Computed values

hexagonal TaN (No. 186) / GGA-PBEsol / density: 12.64 g/cm³ / mean distance to the nearest neighbour: 1.968 Å / lattice constant a: 3.124 Å / lattice constant c: 6.060 Å / shortest distance from Ta to another atom: 1.968 Å; vs expt.: TaN (ε, hexagonal B35): density = 14.3 g/cm³